Calculated properties

Q: What does optB86b-vdW give for a neutral Ir vacancy (V_{Ir}) in tetragonal IrLaSi3 [I4mm] (45-atom cell)?
A: The density of states within about 0.4 eV of the Fermi level is 0.335 states/eV per atom.

Q: What does PBE+D3(BJ) give for a nanosheet of monoclinic TiHf2S6 [C2/m] (2 layers)?
A: The hole mass (harmonic mean over directions) is 0.229 m_e.

Q: What does PBEsol give for rhombohedral ordered Mg0.5Cd0.5Te(11-20) surface [R3m] (4.6 Å film)?
A: The ionization potential is 5.67 eV.

Task: estimate the LDA result for NbSnS2 [P63/mmc] (remark: doubtful).
Answer: density of states within about 0.4 eV of the Fermi level 0.331 states/eV per atom

Task: estimate the PET-OMat-S (machine-learned potential) result for monoclinic Ta3Ge4Si2(0 0 1) surface [C2] (20.0 Å film).
Answer: surface energy 1.72 J/m²

Q: What does HSE06@PBE give for rhombohedral ordered Ga0.5Al0.5As0.5Sb0.5(11-20) surface [R3m] (6.3 Å film)?
A: The ionization potential is 5.23 eV.

Q: What does LDA give for orthorhombic TiTaSi2 [Cmmm]?
A: The volume is 14.6 Å³ per atom.

Q: What does PBEsol give for the (11-20) surface of NbSiC2 [P63mc] (8.0 Å film)?
A: The density of states within about 0.2 eV of the Fermi level is 0.403 states/eV per atom.